CdTl2LiCl5 (Cmc21, No. 36) by r2SCAN+rVV10 → energy above the hull (EAH) 21 meV atom⁻¹, cohesive energy 3.07 eV per atom, crystallographic density Dx 5.03 g cm⁻³, SOC-corrected formation energy -1.447 eV per atom